Compound  Space group  Functional  Bulk modulus B0 [GPa]
Ni₃Pd₃GeSi₂  P-6  SevenNet-0 (machine-learned potential)  177